Simulation summary

Task: estimate the DFT-r2SCAN result for Ga5P4Sb (Imm2) (remark: doubtful).
Answer: me* 0.30 mₑ

Task: estimate the DFT-HSE06 result for Fe2CoNiPd4P4 (I-42m).
Answer: ΔHf -0.42 eV atom⁻¹

Q: What does DFT-PBEsol give for TiTaV2Ge2 (P4mm)?
A: The wavenumber of the lowest-lying optical phonon at the Brillouin zone centre (negative if imaginary) is 94.56 1/cm, the phonon-limited in-plane resistivity ρab at 300 K is 19.99 micro-ohm cm, the c-axis electron-phonon resistivity at 300 K is 39.98 micro-ohm cm, the λ is 0.319 and the electronic mean free path at T = 300 K is 6.929 nm.

Task: estimate the DFT-HSE06 result for Zr2As (I4/mmm) (at 8 GPa).
Answer: computed band gap 0.00 eV